Calculated properties

r2SCAN meta-GGA predicts that tetragonal LiAgAl₂Se₄ (I4̄, tetragonal) has a volume of 23.9 Å³/atom. r2SCAN, from the optical spectrum gives Mo3S4 (R-3) a plasma energy of the free electrons of 1.67 eV. r2SCAN+rVV10 gives trigonal Cd₃Te₂S (P3m1, trigonal) a magnetic moment of 0.00 μB/atom. HSE06 hybrid DFT gives rhombohedral IrSb₆O₁₂ (R3̄, rhombohedral) a theoretical least direct gap of 1.41 eV and a theoretical band gap with spin-orbit coupling of 1.26 eV. r2SCAN meta-GGA predicts that orthorhombic MoTe₂ (Pmn2₁, orthorhombic) (spin-restricted) has a density of 7.04 g/cm³, a cohesive energy of 3.68 eV/atom and a states at Fermi level of 0.163 per eV per atom. As measured, MoTe2 (P63/mmc) has a density of 7780 kg/m³ and a cohesive energy of 4.05 eV per atom (heats of formation). a calculation of effective masses (r2SCAN on HSE06's structure, without spin-orbit coupling) gives tetragonal K₂MgSnTe₄ (I4̄2m, tetragonal) a distance from the electrons' edge to the other spin's of 0.00 eV, an electrons' distance to the next band at their edge of 2.25 eV, a holes' least distance to the next band, among the states near their edge of 0.01 eV, a hole mass in the lightest direction of 0.63 mₑ, a hole mass in the heaviest direction of 1.31 mₑ and a distance from the holes' edge to the other spin's of 0.00 eV. Boltzmann equation in PET-MAD, on a structure that the potential relaxed and DFT didn't predicts that tetragonal AgIn₂AsSe₂ (I4̄m2, tetragonal) (temperature: 300) has a mean width of the phonons, as a share of their frequency, at 300 K by the Boltzmann equation in a learned potential of 4.21 %, a share of the lattice thermal conductivity that is tunnelling between modes at 300 K by the Boltzmann equation in a learned potential of 6.98 %, a share of the heat-carrying phonons' scattering that is by four-phonon collisions at 300 K by the Boltzmann equation in a learned potential of 33.8 % and a free path beyond which half of the heat is carried at 300 K by the Boltzmann equation in a learned potential of 10.1 nm. r2SCAN meta-GGA predicts that monoclinic Mn₄FeGe (C2/m, monoclinic) has a largest atomic moment of 3.45 μB, a magnetisation of 0.00 T, a size of the spin polarisation at Fermi level of 0.00 % and a lead of parallel spins over the best other order of -149 meV per magnetic atom. rev-vdW-DF2 gives tetragonal AgCuAl₂S₄ (I4̄2m, tetragonal) a formation energy of -0.82 eV/atom. HSE06 hybrid DFT predicts that monoclinic CdP₄ (P2₁/c, monoclinic) has a theoretical least direct gap of 1.22 eV, a theoretical band gap with spin-orbit coupling of 1.03 eV and a density of 3.80 g/cm³. In experiments on it, the band gap is 1.15 eV (monoclinic, polycrystal, thermal gap from electrical measurements, resistivity and Hall constant), the optical gap is 1.0 eV (monoclinic, polycrystal, 300 K, optical absorption edge) and the density is 3.9 g/cm³ (monoclinic). r2SCAN meta-GGA predicts that hexagonal LiAgGa (P6₃/mmc, hexagonal) has a magnetic moment of 0.00 μB/atom. r2SCAN meta-GGA gives the (112) surface of Pu2AlSi2 (Immm) a surface energy of 1.18 J/m2.